Q: What does MS0 give for cubic PtMn₃ in Pm3̄n, cubic (remark: not the ground state)?
A: The magnetic moment is 1.39 μB per atom.

Q: What does r2SCAN give for In2NSb in R3m (+1.5% shear strain between [0001] and [11-20])?
A: The mean NN distance is 2.350 angstrom, the shortest Sb–X distance (X in the first shell) is 2.752 angstrom and the d_max from Sb to its first coordination shell is 2.918 angstrom.

Task: estimate the HSE06 result for monoclinic Al₆PtNiRh₄ in C2/m, monoclinic.
Answer: calculated VBM–CBM gap 0.00 eV

Task: estimate the HSE06+D3 result for trigonal Sn₃HfS₆Se₂ in P3m1, trigonal ((101̄0)-plane biaxial strain: +1.5%).
Answer: length of lattice vector c 25.10 angstrom, D_calc 4.936 g cm⁻³, mean NN distance 2.577 angstrom, shortest Hf–X distance (X in the first shell) 2.541 angstrom, d_max from Hf to its first coordination shell 2.558 angstrom and strain perpendicular to the (101̄0) plane -0.424 %

Q: What does LDA give for tetragonal Al₄Fe₅Mn in P4/mmm, tetragonal (remark: doubtful)?
A: The magneto-crystalline anisotropy energy per atom (positive values indicate an easy axis) is 0.004 meV atom⁻¹, the Ku is 0.059 MJ/m³ and the orbital magnetic moment μL of the most magnetic species is 0.016 μ_B.

Q: What does r2SCAN+D3(BJ) give for hexagonal Al₃InSe₄ in P6₃mc, hexagonal (fixed InAl₃Te₄ cell)?
A: The median ħω of optical transitions is 5.062 eV.

Q: What does SOGGA11-X give for rhombohedral Hg₂Mg₃STe₄ in R3m, rhombohedral (+3% [11̄00] uniaxial strain, lateral dimensions fixed)?
A: The calculated Eg (direct) is 2.789 eV.

Task: estimate the PBEsol result for PrTiGe in P4/nmm (remark: doubtful: the cells may be in different spin or electronic states, so their differences needn't come from the stated change).
Answer: DOS within ~0.2 eV of EF 3.885 states/eV per atom and electron spin polarization in an energy window around EF 71.37 %

Q: What does MACE-MPA-0 (machine-learned potential) give for Mg3Hg3S4Te2 in P3m1?
A: The E_form is -0.69 eV per atom.

Q: What does HSE06+D3(BJ) give for Hf2VSe4Te2 in C2/m (at 1.5 GPa)?
A: The magnetic moment is 0.19 μB per atom.

Task: estimate the MACE-MPA-0+D3(BJ) (machine-learned potential) result for trigonal Hg₂TlRbSb₂ in P3̄m1, trigonal (fixed CsTlHg₂Sb₂ cell).
Answer: C44 14.05 GPa, ν (Hill average) 0.301, polycrystalline longitudinal sound velocity 2.154 km/s, S-wave velocity of the polycrystalline material 1.149 km/s and Debye temperature derived from elastic moduli 118.3 K

Q: What does r2SCAN give for tetragonal TiSnPb₂O₆ in P4mm, tetragonal?
A: The D_calc is 8.465 g cm⁻³, the mean NN distance is 2.057 angstrom, the unit-cell edge length a is 5.643 angstrom, the length of lattice vector c is 4.171 angstrom and the shortest distance between lead and a neighbouring atom is 2.550 angstrom.